orthorhombic Cr3Rh5 (Amm2) by DFT (r2SCAN) (remark: doubtful) -> isotropic aggregate VP 5.394 km s⁻¹, shear sound speed (polycrystalline) 2.877 km s⁻¹, ΘD (elastic) 399.9 K
monoclinic Nb5Sn (C2/m), Al substitutional on Sn (Al_Sn), 1 out of 4 by r²SCAN+SOC -> DOS near EF (about ±0.4 eV) 0.823 states/eV per atom
VTeI (P21/m) by HSE06+D3 -> unit-cell edge length a 6.537 Å, cell length b 3.930 Å, c 6.806 Å, volumetric mass density 5.803 g/cm3, mean NN distance 2.692 Å, β angle of the conventional unit cell 90.65 degrees
Fe6PdNi5 (Cmmm) by r²SCAN+rVV10 -> DOS near EF (about ±0.4 eV) 0.616 states/eV per atom, spin polarisation near the Fermi level -56.68 %, maximum local spin moment 3.045 Bohr magnetons
monoclinic Cr3CoTe8 (C2/m), atomically thin sheet, 2 monolayers by DFT (r2SCAN) -> DOS near EF (about ±0.2 eV) 0.465 states/eV per atom, spin polarisation near the Fermi level 15.04 %, maximum local spin moment 3.042 Bohr magnetons
monoclinic KAlS2 (C2/c), (001) surface plane, 5.1 Å slab by hybrid DFT (HSE06) (remark: doubtful: the cells may differ in a second way, such as a distortion that only some of them made, so their differences needn't come from the stated change) -> surface energy σ 0.31 J/m2
BaLa2Te4 (Cmcm), As substituting for Te (next to 2 Ba and 2 La), 1 in 16 by r²SCAN+D3(BJ)-ATM -> calculated max. energy gap near EF 0.447 eV, calculated highest occupied to lowest unoccupied eigenvalue gap 0.447 eV
orthorhombic CdZn2S3 (Imm2), (100) surface plane, 9.7 Å slab by rev-vdW-DF2 (remark: doubtful: it includes the strain energy of another functional's geometry) -> surface energy σ 0.56 J/m2
rhombohedral PdTe (R3m), (11-20) surface plane, 11.0 Å slab by r²SCAN+rVV10 (remark: doubtful: it includes the strain energy of another functional's geometry) -> surface energy σ 0.66 J/m2
trigonal NbS (P-3m1) by vdW-DF-C09 -> DOS near EF (about ±0.4 eV) 0.621 states/eV per atom
orthorhombic SmCoGe (Pnma) by DFT-PBEsol -> magnetization M 1.77 Bohr magnetons per atom
monoclinic GaI2 (C2), neutral Ga vacancy (V_Ga) (4-fold site), I-rich environment, 48 atoms per supercell by DFT-PBEsol -> formation energy 0.90 eV